First-principles data

Experiment gives Sc2PbS4 (orthorhombic) a density of 4.711 g/cm³ (X-ray density). We ran r2SCAN+rVV10 on Sc2PbS4 in Pnma, no. 62 and found that its density is 4.71 g/cm³, its energy above competing phases is -13 meV/atom and its cohesive energy is 5.19 eV/atom.
We ran r²SCAN on Ti3La2BaO10 in Cmcm, no. 63 and found that its net magnetic moment is 0.00 μB/atom.
We ran DD-r2SCANH with spin-orbit coupling on delafossite CuLaO2 in R-3m, no. 166 and found that its calculated band gap is 4.48 eV.
We ran r2SCAN+rVV10 on PtAg2Br6 in R-3, no. 148 and found that its calculated band gap is 1.18 eV.
We ran isotropic Eliashberg theory in PBEsol on CdPtSb in F-43m, no. 216 and found that its superconducting temperature by isotropic Eliashberg theory is 0.2 K.
We ran r2SCAN, of the electrons alone, at long wavelengths on BeP2N4 in R-3 and found that its refractive index is 2.052 and its birefringence is 0.022.
We ran r²SCAN on LaHg2Si2 in I4/mmm and found that its formation energy is -0.11 eV/atom.
When In2S3 in R3m is calculated with r2SCAN, averaged at 300 K, the mean hole mass is 1.64 mₑ.
When TiMg2SiO6 in R-3, no. 148 is calculated with r²SCAN, the formation energy is -3.06 eV/atom.
We ran r²SCAN on Lu2Pd2Pb in P4/mbm and found that its net magnetic moment is 0.00 μB/atom.
Experiment gives ZnGeN2 (orthorhombic, Pna21) a band gap of 3.3 eV. We ran HSE06 on ZnGeN2 in C222, no. 21 and found that its calculated least direct gap is 2.87 eV, its density is 6.09 g/cm³ and its energy above competing phases is 25 meV/atom.
When KClO2 in Cmcm, no. 63 is calculated with r²SCAN, the density is 2.48 g/cm³, the energy above competing phases is 362 meV/atom and the cohesive energy is 2.73 eV/atom.
We ran HSE06 on ScKCs2F6 in Fm-3m, no. 225 and found that its calculated band gap is 9.17 eV.
When TeSeO4 in Ima2 is calculated with r2SCAN with independent particles and HSE06's gap, the electronic permittivity by independent particles is 4.26, the Abbe number is 20.2, the spread of the onset of absorption between polarisations is 0.02 eV and the absorption coefficient at 589 nm is 0.00 per μm.
When SnGaZnP3 in C2221, no. 20 is calculated with HSE06, the calculated least direct gap is 1.89 eV, the density is 4.37 g/cm³ and the energy above competing phases is 6 meV/atom.
We ran LDA against the same mixture on FeTiTe in F-43m (compare: mixture) and found that its energy in LDA above the mixture of its competing phases is -87 meV per atom.